Computed values

## Si(100)-(2×1), with one H on each dimer atom, etch step H2O2(g) → H2O (near the surface, with no covalent bond to it) + O (on its neighbour Si and a further Si), with the surface's Si-Si parted (the first reaction of H2O2 near the Si-Si back bond of (*Si)2(*SiH)SiH), 1.18 nm² cell
HSE06-D3(BJ)//r2SCAN+rVV10 with a ωB97M-V cluster correction results
remark: r2SCAN+rVV10 missed its lab check on barriers; another bond may react more easily
activation barrier (from the adsorbed state): 1.35 eV
transition-state energy (relative to the separated reactants): 1.08 eV
reverse barrier: 6.16 eV
overall barrier (largest rise from any state to a later one): 1.35 eV

## stack of α-In2Se3-type In2S3 (fourfold side down), α-In2Se3-type In2S3 (fourfold side up) and α-In2Se3-type In2S3 (fourfold side up) (bottom to top) in AbBcA BaCcB CbAaC stacking, sites lettered from the bottom, anions in capitals
optB86b-vdW results
remark: not checked against measurements; rough, as the gap is nearly or fully closed
valence band maximum relative to the vacuum above: -4.523 eV
conduction band minimum relative to the vacuum above: -4.547 eV

## β-nickel hydride, r2SCAN structure
DFT (PBEsol) results
ballistic conductance per area (across the (001) plane): 1.10 ×10¹⁵ S/m²
ballistic conductance per area (across the (110) plane): 1.08 ×10¹⁵ S/m²
ballistic conductance per area (across the (111) plane): 1.03 ×10¹⁵ S/m²

## GaN (gallium nitride) [P63mc], Y solute atom at an Ga lattice site near the I2 SF on (0001), charge 0
PBEsol on r2SCAN geometries results
remark: not checked against measurements
segregation energy (on the site nearest the fault plane, negative if bound): 0.153 eV
segregation energy (on the lowest site near the fault, negative if bound): 0.012 eV